DFT results

1. ordered In0.4Ga0.6P (R3m, #160): GFN1-xTB (tight binding) lowest zone-centre optic mode frequency (negative when imaginary) 37.43 cm⁻¹
2. strontium titanium niobium oxide (Sr2TiNbO6) (P4/mmm, #123), +1.5% equibiaxial strain in (001): r²SCAN a 5.700 Å, c 3.954 Å, crystallographic density Dx 5.326 g/cm^3, average nearest-neighbor distance 2.160 Å, minimum first-shell coordination distance d_min of O 1.977 Å, largest O–ligand distance in the first coordination shell 2.018 Å
3. Al4AsSb3 (R3m): PBEsol V/N 27.5 Å^3/atom
4. NbMoS2Se2, 2D slab: PBEsol density of states within about 0.2 eV of the Fermi energy 0.680 states/eV per atom
5. titanium tin selenide (TiSnSe4), 2D slab, biaxial in-plane strain ε = +1.2%: PBE (remark: doubtful) density of states within about 0.2 eV of the Fermi energy 0.227 states/eV per atom
6. GeSSe, 2D slab, biaxial in-plane strain ε = +2%: PBEsol computed direct gap Eg,dir 0.664 eV
7. magnesium tin oxide (MgSn2O3) (Cmc21, #36), constrained to the MgZn2O3 lattice: PBEsol density of states within about 0.4 eV of the Fermi energy 0.242 states/eV per atom
8. ordered Hf0.5Zr0.5O2 (P21/c, #14): vdW-DF-cx E_f -3.66 eV atom⁻¹
9. scandium yttrium aluminum oxide (Sc2YAl3O9) (Cmmm, #65): PBE hole effective mass (harmonic mean over directions) 0.725 m0
10. aluminum lead tin oxide (Al2PbSnO6) (P4/mmm, #123): MACE-MPA-0 (machine-learned potential) V/N 14.2 Å^3/atom
11. Ag-Cu-Au-Sn compound AgCu2AuSn2 (I4mm, #107), at 4.5 gigapascals: PBEsol density of states within about 0.2 eV of the Fermi energy 0.297 states/eV per atom
12. tin gallium oxide (SnGa2O4) (Ama2, #40), [001]–[100] shear strain: +6.75%: HSE06@PBE computed electronic band gap 4.04 eV